DFT results

Calculations on a Cr-on-Pd substitution in Pd<sub>2</sub>Si in P-62m (most stable of the symmetry-inequivalent sites) with r2SCAN yield a Cr Bader charge of 0.93 e, a local magnetic moment on Cr of 3.71 Bohr magnetons, a V<sub>rel</sub> of 1.7 Å³, a d<sub>min</sub>(Cr-Si) of 2.68 Å and a d<sub>min</sub>(Cr-Pd) of 2.78 Å.